{"compound": "hexagonal Ca3Mg3Ga2", "space_group": "P-62m", "method": "PBEsol+D3", "average DOS within approximately ±0.2 eV of the Fermi level [states/eV per atom]": 0.554}